Calculations on Rh(CH3C(O)CHC(CH2)O)(C2H4)2 adsorbed on the Rh(111) surface with r²SCAN+rVV10//rev-vdW-DF2 (remark: the same calculation in rev-vdW-DF2 missed its lab check; the slab's lower magnetic state isn't used) yield a formation energy (against Rh(s), CH4(g), H2O(g) and H2(g)) of 8.25 eV.

Calculations on Cl diffusion along the Σ = 5 symmetrical [001] tilt boundary on the (310) plane in body-centred cubic Mo with r2SCAN (remark: this method missed its lab check) yield a segregation energy from its most stable site in bulk Mo (negative if bound) of -1.80 eV.

Calculations on gas-phase Ni(PF3)3⁺ production via e⁻ + Ni(PF3)4 → Ni(PF3)3⁺ + PF3 + 2e⁻ with r²SCAN-D4//ωB97X-D3(BJ) (remark: not checked against measurements; the double hybrid and the other functionals disagree) yield a thermochemical threshold energy at 0 K of 10.03 eV.

With LAK on r²SCAN geometries, we obtain for an In atom (bonded to 5 O; 3.68 Å from the defect) at interstitial H (charge -1; as H on metal; nearest metals In at 1.8 Å, In at 2.0 Å, Ga at 3.2 Å, In at 3.3 Å and Zn at 3.5 Å) in In-Ga-Zn oxide (amorphous, 10:1:1 metal atomic ratio) (remark: such values missed their lab check, which had only other elements; a learned potential made the glass; usually not the lowest form at this charge) a quadrupole coupling C_Q of ¹¹⁵In of -161 MHz.

Calculations on Tl_Al at the ISF on the (111) plane in aluminum antimonide (space group F-43m, no. 216) (charge 0) with r²SCAN (VASP) yield a Bader charge of Tl (on the site nearest the fault plane) of 0.2 e, a shortest Tl-Sb distance (on the site nearest the fault plane) of 2.847 Å, a displacement of Tl off its site (on the site nearest the fault plane) of 0.02 Å, a Bader charge of Tl (far from the fault) of 0.1 e, a shortest Tl-Sb distance (far from the fault) of 2.840 Å and a displacement of Tl off its site (far from the fault) of 0.00 Å.

Calculations on the gas-phase reaction AlH3(NEtMe2) → AlH(NEtMe2) + H2 with transition-state theory on PBE0-D3(BJ) (remark: not checked against measurements) yield a log10 of the high-pressure rate constant in s⁻¹ (200 °C) of -15.0, a log10 of the high-pressure rate constant in s⁻¹ (300 °C) of -10.0 and a log10 of the high-pressure rate constant in s⁻¹ (400 °C) of -6.5.

With scalar-relativistic r²SCAN, we obtain for an isolated neutral Nb–Ir atom pair (lowest electronic state found, classical scattering by the repulsive part of the potential, Nb striking Ir at rest, by laboratory energy) (remark: not checked against measurements) a nuclear stopping cross section (at 148 eV) of 312 eV Å², a nuclear stopping cross section (at 445 eV) of 639 eV Å², a nuclear stopping cross section (at 1483 eV) of 1270 eV Å² and a nuclear stopping cross section (at 4450 eV) of 2140 eV Å².

With rev-vdW-DF2, we obtain for HI adsorbed on Si-terminated tetragonal MoSi2(112) precovered with 7.3 Si per nm² (1.24 nm² cell) (remark: this method missed its lab check on clean surfaces; an adsorbed state may be short-lived; the search may have missed a lower arrangement of the layer) an adsorption energy (negative if bound) of -0.50 eV.

With r²SCAN + spin-orbit coupling, we obtain for SnNiLa (space group Pnma, no. 62) (r2SCAN structure, axes b < c < a) a mean Fermi velocity of 3.14 ×10⁵ m/s.

With HSE06 (partly with r²SCAN force constants) + T-matrix, we obtain for O at a substitutional site (OGe) in diamond-cubic germanium (space group Fd-3m, no. 227) (charge -2, O relaxed off the site, like an interstitial beside a vacancy) (remark: not checked against measurements; rough, as its electronic state depends on the k-points; rough, as an atom is too loosely held to be harmonic; rough, as it relaxed to another structure than r2SCAN's; that move may be an artifact of one k-point) a resonant phonon-scattering frequency of 1.5 THz.

With rev-vdW-DF2, we obtain for the band of the bend of OH bonded to two Hf (the higher in wavenumber of 2 such; one mode per cell) at the reacting site after the step O-H* + O-HfCl3* → (O)2HfCl2* + HCl (earlier: HfCl4 binds at O-H and loses Cl as HCl) on hydroxylated (-111) surface of monoclinic HfO2 with 2.3 terminal OH/nm² and 2.3 bridging OH/nm² (1.3 nm² cell) (remark: such values missed their lab check in r2SCAN+rVV10; the product may have lower forms) a harmonic wavenumber of 1064 cm-1.

Calculations on wurtzite Al0.67Sc0.33N containing 8.33 at.% gallium relative to total cations ((0001) film at -2% biaxial strain, one quasi-random Al28Sc16Ga4N48 cell) with LDA (remark: the same calculation in r2SCAN+rVV10 missed its lab check) yield an electromechanical coupling kt² of 12.2 %.

Calculations on an O atom (neighbours Zn at 1.88 Å (which has 4 O), Zn at 1.92 Å (4 O), Zn at 1.98 Å (4 O), Zn at 2.14 Å (5 O); 3.51 Å from the defect) at an O vacancy (charge 0; the missing O was bonded to 1 In, 1 Ga and 2 Zn; nearest metals Zn at 1.7 Å, Zn at 1.7 Å, Ga at 1.7 Å, In at 2.4 Å and In at 3.4 Å) in a-InGaZnO4 model prepared by cooling at 270 K/ps with r²SCAN with a full core hole (remark: such values missed their lab check; a learned potential made the glass; includes a lasting rearrangement of the glass) yield a shift of the onset of the O K-edge absorption (relative to the same atom without the defect) of -0.28 eV and a shift of the centroid of the O K-edge absorption (relative to the same atom without the defect) of 0.12 eV.

With HSE06 on r²SCAN geometries, we obtain for an O atom (bonded to 2 Ga and 1 Zn at 1.85 to 1.97 Å) in In-Ga-Zn oxide (amorphous, 3:2:1 metal atomic ratio) (defect-free, quenched sample 1) (remark: such values missed their lab check; a learned potential made the glass) a quadrupole coupling C_Q of ¹⁷O of 3.85 MHz.

Calculations on the band of the twist of CH2 bonded to C and N (3 modes per cell) at the reacting site after the step Si-H* + Hf(NEtMe)4 → Si-Hf(NEtMe)3* + HNEtMe on Si(100)-(2×1) with the dangling bond of each dimer atom saturated by H (1.2 nm² cell) with r²SCAN+rVV10 (remark: the product may have lower forms) yield a share of the named motion in the band of 57 %.

Calculations on an isolated pair of neutral Si and P atoms (lowest electronic state found, relative to the separate atoms) with scalar-relativistic LDA (remark: not checked against measurements) yield an interaction energy (0.9 Å apart) of 81.24 eV, an interaction energy (1 Å apart) of 54.60 eV, an interaction energy (1.1 Å apart) of 36.16 eV, an interaction energy (1.2 Å apart) of 22.73 eV, an interaction energy (1.3 Å apart) of 12.97 eV and an interaction energy (1.4 Å apart) of 6.120 eV.

With RPBE ΔSCF on r²SCAN+rVV10 geometries, we obtain for an N atom (in C6H16NSi; bonded to 2 C and Si) of reacted SiH3(NiPr2) (split into C6H16NSi (on Cu) and H (on Cu)) on bare Cu(111) (coverage 1.14 per nm²) (remark: its lab check passed, but had no case like this; other products may be lower) a core-level N 1s binding energy (from the Fermi level, calibrated to one measured line) of 397.91 eV.

Calculations on bis(acetylacetonato)dioxomolybdenum adsorbed on a-TiO2 with a surface OH coverage of 4.1 per nm² (1.46 nm² cell) with ωB97M-V//r²SCAN+rVV10 (remark: not checked against measurements; a lower, reacted state exists; one patch of a glass that a learned potential made) yield a molecular adsorption energy (negative if bound) of -1.71 eV.

With HSE06-D3//r²SCAN+rVV10, we obtain for HfCp(NMe2)3 adsorbed on amorphous SiO2 with 2.1 OSiMe3 and 2.1 OH per nm² (coverage 0.69 per nm², intact) (remark: not checked against measurements; one small patch, and a learned potential made the glass; the surface is metastable, as it has a lower form) an adsorption energy (negative if bound) of -0.90 eV.

Calculations on the reaction Ru(tmm)(CO)3 → C7H5O3Ru* + H* (by C-H scission; Ru(tmm)(CO)3 = tricarbonyl(trimethylenemethane)ruthenium) at a full inhibitor layer of butanethiol (bound by BuSH → C4H9S* + ½ H2; 5.7 per nm²), less one molecule per cell, on Ru(0001) (clean surface) (1.57 nm² cell, gas at 10 Pa) with transition-state theory on r²SCAN+rVV10 (remark: not checked against measurements; an unconfirmed saddle; assumes that the H is carried off; with estimated vibrations) yield a log10 of the net rate per site in s⁻¹, ignoring competing reactions (150 °C) of -7.1, a log10 of the net rate per site in s⁻¹, ignoring competing reactions (250 °C) of -6.0 and a log10 of the net rate per site in s⁻¹, ignoring competing reactions (350 °C) of -5.2.

With rev-vdW-DF2, we obtain for a bilayer of WSSe (S-W-Se from the bottom) on MoSSe (S-Mo-Se from the bottom) midway between AbA BaB and AbA CbC stacking (sites lettered from the bottom, anions in capitals, strained to a common lattice) (remark: not checked against measurements) an electrostatic potential step (vacuum above minus below) of 1410.6 mV.

Calculations on the reaction Mg* + 2 F* + HI(g) → Mg vacancy + MgFI(g) + HF(g) at a top Mg atom (originally bonded to 5 F) on MgF2 (110) surface (1.58 nm² cell) with rev-vdW-DF2//r²SCAN+rVV10 (remark: r2SCAN+rVV10 missed its lab check on which materials etch) yield an overall reaction energy per atom removed of 5.24 eV.

Calculations on an isolated slab with 3 metal-atom layers built from bulk P21/c ZrO2 in the (011) orientation (bare) with r²SCAN+rVV10 (remark: this method missed its lab check) yield a change from the bulk in the spacing between cation layers 1 and 2 (counted from the face with the higher vacuum level) of -7.4 % and a change from the bulk in the spacing between cation layers 2 and 3 (counted from the face with the higher vacuum level) of -4.4 %.

With ωB97M-V//ωB97X-D3(BJ), we obtain for gaseous AlH2(SiH3) (name: dihydrido(silyl)aluminium) a change in the cation's energy on relaxing from the neutral's geometry of -0.86 eV and a change in the anion's energy on relaxing from the neutral's geometry of -0.21 eV.

Calculations on interstitial Si near the interface of SiO2 on Si3N4 (6.6 Å into the amorphous Si3N4 from interface 2, bonded to 4 N at charge +4, bonded to 1 H + 2 N + 1 Si at charge -2, Fermi level at the VBM of amorphous Si3N4, against Si) with HSE06 (remark: one site in one model; includes a wider rearrangement of the stack; the defect moves or rebonds away from this site; not converged with the cell's size; not checked against measurements) yield a formation energy (charge +4) of -5.41 eV and a formation energy (charge -2) of 6.81 eV.

Calculations on the reaction chain-C6* → 2 CCC* on Al-terminated θ-CuAl2(001) (chain-C6: a chain of bare carbon atoms) with harmonic transition-state theory on r²SCAN+rVV10//rev-vdW-DF2 (remark: the same calculation in rev-vdW-DF2 missed its lab check on barriers; a much lower path may exist) yield a log10 of the forward rate constant in s⁻¹ (200 °C) of -5.0, a log10 of the forward rate constant in s⁻¹ (300 °C) of -1.9 and a log10 of the forward rate constant in s⁻¹ (400 °C) of 0.2.

Calculations on the gas-phase dissociative electron attachment e⁻ + GeMe2(OMe) → GeMe2 + OCH3⁻ with CCSD(T)//ωB97X-D3(BJ) (remark: not checked against measurements; a structure keeps a stray imaginary mode) yield a thermochemical threshold energy at 0 K of 1.19 eV.

Calculations on Zn substituting for Si (ZnSi) in zinc-blende GeSi with DD-RSH-CAM (remark: may be too deep) yield a transition level above valence band (0/-1) of 0.36 eV, a transition level below conduction band (0/-1) of 0.65 eV, a transition level above valence band (-1/-2) of 0.63 eV and a transition level below conduction band (-1/-2) of 0.37 eV.

With RPBE//rev-vdW-DF2, we obtain for MoNF2* → MoNF* + F* on the Mo/N-terminated β-Mo2N(001) surface an activation barrier from the adsorbed reactant of 0.55 eV.

Calculations on H_i near the a-Al2O3/a-InGaZn4O7 interface (1.7 Å into the amorphous InGaZn4O7 from interface 2, bonded to 1 O at charge +1, bonded to 2 Zn at charge -1) with HISS (remark: one site in one model; a metastable level in HSE06; the same calculation in HSE06 missed its lab check) yield a transition level above valence band of amorphous InGaZn4O7 (0/-1) of 2.02 eV.

Calculations on the N interstitial (N_{i}) in β-silicon carbide (in its lowest form at each charge) with HSE06 (remark: the spin is unsure; not checked against measurements) yield a transition level above valence band (+1/0) of 1.12 eV, a pressure coefficient of the transition level's height above the valence band (+1/0) of 6 meV/GPa and a pressure coefficient of the transition level's depth below the conduction band (+1/0) of -9 meV/GPa.

With HSE06 on r²SCAN geometries, we obtain for an O atom (neighbours Zn at 1.90 Å (which has 4 O), Zn at 2.00 Å (3 O), Zn at 2.02 Å (5 O), In at 2.09 Å (6 O); 3.14 Å from the defect) at an O vacancy (charge +1; the missing O was bonded to 4 Zn; nearest metals Zn at 1.8 Å, Zn at 2.1 Å, Zn at 2.7 Å, Zn at 2.8 Å and Ga at 3.5 Å) in In-Ga-Zn oxide (amorphous, 1:3:6 metal atomic ratio) (remark: a learned potential made the glass; this form is never the stable one in HSE06) a net s spin on the atom (in its PAW sphere) of 0.005 electrons and a net p spin on the atom (in its PAW sphere) of 0.038 electrons.